Computed values

formula  space group  system  theory  result
In16O56Sn15Te  R-3m  -  r2SCAN meta-GGA  net magnetization 0.0 μB per atom
BeSnP2  P-4m2  -  r2SCAN+rVV10  E_form -0.3 eV/atom
cubic sodium wolframate  -  -  HSE06 hybrid DFT  calculated smallest valence-to-conduction band separation at the same k-point 6.76 eV; calculated electronic band gap E_g with SOC included 6.75 eV
Al3Fe5MnTiW2  I-4m2  -  r2SCAN meta-GGA  bulk elastic modulus 245 GPa
CaNd2Os3Si9 (110) surface  Cmmm  -  r2SCAN meta-GGA  work function φ 3.4 eV
AlF6Ir (210) surface  P21/c  -  r2SCAN meta-GGA  intramolecular bond distance in adsorbed CO 1.134 angstrom
PtSnTb2  P21/m  -  r2SCAN meta-GGA  E_form -1.1 eV/atom
K2Sr7Te8  P-3m1  -  vdW-DF-cx  E_form -1.6 eV/atom
CaReB4  Pbam  -  r2SCAN meta-GGA  E_form -0.4 eV/atom
Ga4Sb2O9  Pbam  (010) surface  r2SCAN meta-GGA  surface energy per unit area 0.7 J/m2
CsH3SSe  P21/m  -  HSE06 hybrid DFT  E_form -0.5 eV/atom
tetragonal scheelite bismuth orthovanadate  -  -  G0W0 with the Bethe-Salpeter equation (from r2SCAN)  calculated G0W0+BSE optical gap 3.19 eV; lowest G₀W₀-BSE excitation energy at Q = 0 3.25 eV; calculated excitonic binding energy entering the optical bandgap 0.31 eV
palladium disulfide (PdS2)  C2/c  -  r2SCAN+rVV10  elastic shear modulus 40 GPa; modulus of elasticity in tension 99 GPa
Ca3Pr4C2Br10  C2/m  -  r2SCAN+rVV10  ρ_calc 4.45 g/cc; formation energy with respect to competing phases 148 meV per atom
Zr3RuOs2B3  Pmma  -  r2SCAN meta-GGA  ρ_calc 10.89 g/cc; E_coh 7.19 eV/atom; D(E_F) 0.20 per eV per atom
Na3Pr2YO6  C2/m  -  r2SCAN+rVV10, without spin-orbit coupling, averaged at 300 K, over all directions  average hole effective mass 4.74 m_0